Calculated properties

MgCu₃Zn₉ (space group P1̄, #2), neutral V(Cu) (next to 2 Cu and 8 Zn), 26-atom supercell by GAM -> DOS near EF (about ±0.4 eV) 0.247 states/eV per atom
Ru4RhPt3 (space group P4mm), (110) surface, 5.7 Å film by HSE06 (remark: doubtful: it includes the strain energy of another functional's geometry) -> surface energy σ 2.83 J/m2
Sc₃NiZn₂ (space group P4/mmm, #123) by MACE-MPA-0 (machine-learned potential) -> lowest optical-branch frequency at the BZ center (negative for an imaginary mode) 89.83 1/cm
Zr₅Pb₃S (space group P6₃/mcm, #193), Se(S), site fraction 1/4 by PET-OMat-S (machine-learned potential) -> substitution energy E_sub 0.82 eV
SrMg₅P₄ (space group P3̄m1, #164), (112̄0) slab, t_film = 6.3 Å by HISS (remark: doubtful: it includes the strain energy of another functional's geometry) -> surface energy σ 0.98 J/m2
α-molybdenum trioxide, Pd(Mo), dopant: Pd, 12.5% by r²SCAN+rVV10 -> cell spin magnetic moment 2 Bohr magnetons, highest spin magnetic moment among all atomic sites 0.845 Bohr magnetons
hexagonal vanadium diboride by PBEsol+DMFT -> maximum PM-phase persistent d-shell moment 0.145 Bohr magnetons, max. d-shell μ_inst 1.762 Bohr magnetons
Sc₁₂TiIn₃ (space group P4/mmm, #123), Al(In) (site 1 of 2), site fraction 1/6 by HSE06 (remark: doubtful: it includes the strain energy of another functional's geometry) -> substitution energy E_sub 0.17 eV
gamma-InSe (space group R3m), sheet, 2 layers by rVV10 -> harmonic mean of the directional hole effective masses 1.704 m_0
MnGaSi (space group I4/mmm, #139), (101) slab, t_film = 8.7 Å by r²SCAN+rVV10 (remark: doubtful) -> work function φ 4.36 eV
Ag4AlGa3Te8 (space group Cm) by r²SCAN -> DOS near EF (about ±0.4 eV) 0.093 states/eV per atom, mixing energy relative to AgAlTe₂ and AgGaTe₂ in the Pmn21 structure 0.063 meV per atom
IrZnGa (space group P6̄2m, #189), (101̄0) slab, t_film = 14.4 Å by PBEsol -> work function φ 4.72 eV
TaW3Mo4 (space group Immm), (010) surface, 11.2 Å film by r²SCAN -> work function φ 4.68 eV
Ta2W2S7Te (space group P1), neutral S vacancy (site 6 of 7), 24-atom cell by HSE06+D3(BJ) -> DOS near EF (about ±0.4 eV) 0.233 states/eV per atom
Ti3RuZn2, (101) film, about 9 Å thick ({310} on the underlying cubic axes), with Hf for the outermost Ti by HSE12s -> calculated bandgap 0.00 eV
SrNi₂Ga₂, (101)-oriented film, film thickness ~12 Å, plane indexed on the ordered lattice, Si replacing the outermost Ga atoms by HISS+SOC -> calculated bandgap 0.00 eV
Ti₄SbN₂S (space group P6̄m2, #187), (112̄0) slab, t_film = 7.9 Å by HSEsol -> DOS near EF (about ±0.2 eV) 0.332 states/eV per atom
HfZr₂Se₃Te₃ (space group P3m1, #156), neutral V(Zr) (next to 3 Se and 3 Te), 36-atom supercell by optB88-vdW -> DOS near EF (about ±0.4 eV) 0.268 states/eV per atom
Mg₂Rh₃In (space group Cmmm, #65), (100) slab, t_film = 11.0 Å by r²SCAN -> DOS near EF (about ±0.2 eV) 0.460 states/eV per atom
Rh₄Cu₅ (space group I4/mmm, #139), Ni(Cu) (next to 4 Cu and 8 Rh), site fraction 1/15 by r²SCAN+rVV10 -> substitution energy E_sub 0.05 eV
LaAu₂GaSi (space group P4/nmm, #129), (100) slab, t_film = 4.3 Å by HISS (remark: doubtful: it includes the strain energy of another functional's geometry) -> surface energy σ 1.24 J/m2
Rb2CdSn (space group Cmcm) by r²SCAN -> heat of formation -0.28 eV per atom
zinc-blende BeSe (space group F-43m) by DD-r²SCANH -> calculated largest energy gap near the Fermi level 4.089 eV, calculated E_gap (HOMO-LUMO) 4.089 eV; vs expt.: band gap = 4.2 eV
Pb₃S₂Se (space group P2₁/m, #11) by PET-MAD-S 1.6 (machine-learned potential) -> lowest optical-branch frequency at the BZ center (negative for an imaginary mode) 29.34 1/cm